Compound & System & Theory & Remark & Log10 of the prefactor of the reaction from the adsorbed state in s⁻¹ (250 °C) & Log10 of the rate constant of the reaction from the adsorbed state in s⁻¹ (250 °C) \\
\hline
amorphous Ta2O5 with 4.7 OH per nm², carrying the product of O-H* + Ru(EtCp)(NC4H4) → O-Ru(EtCp)* + pyrrole & reaction Ru(EtCp)* + H2 → RuH(EtCp)* + H* (with that H on an atom that held the fragment), 1.27 nm² cell, gas at 10 Pa & transition-state theory on r²SCAN+rVV10 & not checked against measurements; one patch of a glass that a learned potential made; the slab has a lower form; with estimated vibrations & 12.8 & -0.1 \\
bare Ru(0001) & reaction [C8H17S]* + HfCp(NMe2)3 → NMe2* + [C8H17S]Hf(C5H5)(NMe2)2 (HfCp(NMe2)3 = (cyclopentadienyl)tris(dimethylamido)hafnium) at a full inhibitor layer of 1-octanethiol (bound by OctSH → C8H17S* + ½ H2; 5.7 per nm²), 1.57 nm² cell, gas at 10 Pa & transition-state theory on r²SCAN+rVV10 & not checked against measurements; from a constrained structure, not a true saddle; with estimated vibrations & 8.4 & -82.3 \\
hydroxylated m-HfO2(-111) (2.3 terminal OH/nm², 2.3 bridging OH/nm²) & reaction BuSH → SBu* + H* (by S-H scission; BuSH = butanethiol), cell footprint 1.31 nm², gas pressure set to 10 Pa & transition-state theory on r²SCAN+rVV10 & this method missed its lab check on sticking probabilities; with estimated vibrations & 12.7 & 12.3 \\
bare W(110) & reaction [C6H12BO2]* + Hf(NMe2)4 → NMe2* + [C6H12BO2]Hf(NMe2)3* (Hf(NMe2)4 = tetrakis(dimethylamido)hafnium) at a full inhibitor layer of pinacolborane (bound by HBpin → BC6H12O2* + ½ H2; 2.7 per nm²), 1.48 nm² cell, gas at 10 Pa & transition-state theory on r²SCAN+rVV10 & not checked against measurements; from a constrained structure, not a true saddle; with estimated vibrations & 8.5 & -35.5 \\
bare TiN(100) surface & reaction Mo(cht)(CO)3 → C10H7MoO3* + H* (by C-H scission, on the surface's metal atoms; Mo(cht)(CO)3 = tricarbonyl(cycloheptatriene)molybdenum) at a full inhibitor layer of acetylacetone (enol) (bound by Hacac → C5H7O2* + ½ H2; 3.4 per nm²), less one molecule per cell,, cell footprint 1.78 nm², gas pressure set to 10 Pa & transition-state theory on r²SCAN+rVV10 & not checked against measurements; an unconfirmed saddle; with estimated vibrations & 13.1 & -10.4 \\
a-WO3 with 4.1 OH/nm² (W native oxide model) & reaction Si(nPr)(OMe)3 → Si(nPr)(OMe)2* + OMe* (Si(nPr)(OMe)3 = trimethoxy(propyl)silane), cell footprint 1.46 nm², gas pressure set to 10 Pa & transition-state theory on r²SCAN+rVV10 & this method missed its lab check on sticking probabilities; a higher saddle may lie on the way; an unconfirmed saddle; from a constrained structure, not a true saddle; one patch of a glass that a learned potential made; with estimated vibrations & 11.2 & 1.4 \\
bare (111) face of rhodium & reaction SiMe3(NMe2) → SiMe3* + NMe2* (SiMe3(NMe2) = (dimethylamino)trimethylsilane), cell footprint 0.99 nm², gas pressure set to 10 Pa & transition-state theory on r²SCAN+rVV10 & this method missed its lab check on sticking probabilities; from a constrained structure, not a true saddle; r2SCAN+rVV10's magnetism here may be an artefact; with estimated vibrations & 12.4 & 9.6 \\
bare (110) face of copper & reaction Hf(NMe2)4 → Hf(NMe2)3* + NMe2* (Hf(NMe2)4 = tetrakis(dimethylamido)hafnium) at a full inhibitor layer of aniline (bound by aniline → C6H6N* + ½ H2; 3.7 per nm²), cell footprint 1.08 nm², gas pressure set to 10 Pa & transition-state theory on r²SCAN+rVV10 & not checked against measurements; an unconfirmed saddle; with estimated vibrations & 9.9 & -12.6 \\